Calculated properties

Within MACE-MPA-0 (machine-learned potential), Cr1 Nb2 Si6 (C222) is found to have a formation energy per atom of -0.5 eV/atom.

Ba2AlNbO6 (P4/mmm) was studied in DFT (PBEsol), where its formation energy per atom equals -3.0 eV/atom.

Hf1 O6 Sr2 Zr1 (Pmm2) was studied in SevenNet-l3i5 (machine-learned potential), where its formation energy per atom equals -3.3 eV/atom.

Within DFT (PBE), Al1 Au1 Mo2 O8 (P2) is found to have a formation energy per atom of -1.8 eV/atom.

Ba1 O6 Ru2 Sr1 (Amm2) was studied in DFT-LDA (remark: doubtful: it includes the strain energy of another functional's geometry), where its formation energy per atom equals -2.1 eV/atom.

Bi1 Cu1 O4 Sm1 (I4mm) was studied in revTPSS (remark: doubtful: it includes the strain energy of another functional's geometry), where its formation energy per atom equals -1.8 eV/atom.

Within SevenNet-0 (machine-learned potential), BaCaTi2O6 (Imm2) is found to have a formation energy per atom of -3.1 eV/atom.

Ca2 Cl2 Fe1 O2 (I4/mmm) was studied in DFT (PBEsol), where its formation energy per atom equals -2.2 eV/atom.

Within DFT (PBE), NaCoZr2H11 (C2/m) is found to have a formation energy per atom of -0.1 eV/atom.

Within DFT (PBE), Al2 N7 Sc5 (R-3m) is found to have a formation energy per atom of -1.7 eV/atom.

Within DFT (PBEsol), Ge6 Mn3 Ta3 Y1 (P6mm) is found to have a formation energy per atom of -0.3 eV/atom.

Within DFT (PBEsol), Ba2 O6 Ru1 Ta1 (Fm-3m) (remark: doubtful: it includes the strain energy of another functional's geometry) is found to have a formation energy per atom of -2.5 eV/atom.

Within DFT (PBE), Co3AlSnS2 (R-3m) (remark: doubtful: it includes the strain energy of another functional's geometry) is found to have a formation energy per atom of -0.3 eV/atom.

Within PET-OMAD-S (machine-learned potential), Mo1 Si6 W2 (Fmmm) is found to have a formation energy per atom of -0.5 eV/atom.

Cu3Au-type PdCu3 was studied in DFT (PBE), where its formation energy per atom equals -0.1 eV/atom.

Within PBE+U, Mn1 Ni4 O8 Zn3 (C2/m) is found to have a formation energy per atom of -1.5 eV/atom.

Nb1 O8 Si2 Y1 (I-4) was studied in MACE-MPA-0 (machine-learned potential), where its formation energy per atom equals -3.0 eV/atom.

Cl2 Fe2 O5 Sr3 (I4/mmm) was studied in DFT (PBE) (remark: doubtful: it includes the strain energy of another functional's geometry), where its formation energy per atom equals -2.2 eV/atom.

HfTiBr8 (P2) was studied in PET-MAD-S 1.6+D3(BJ) (machine-learned potential), where its formation energy per atom equals -1.7 eV/atom.

Within DFT-LDA, In6 La1 Li1 (P4/mmm) (remark: doubtful: it includes the strain energy of another functional's geometry) is found to have a formation energy per atom of -0.3 eV/atom.

Within DFT-LDA, Al4 Co1 Ni1 Pt2 (Pm) is found to have a formation energy per atom of -0.7 eV/atom.

H12 N6 O4 Pd1 (C2/m) was studied in r2SCAN+rVV10, where its formation energy per atom equals -0.4 eV/atom.

Within DFT (PBE), Al1 Ga1 In4 N6 (Cm) is found to have a formation energy per atom of -0.2 eV/atom.

Within SevenNet-0 (machine-learned potential), Al2 Ga1 O6 Y1 (Pm) is found to have a formation energy per atom of -2.7 eV/atom.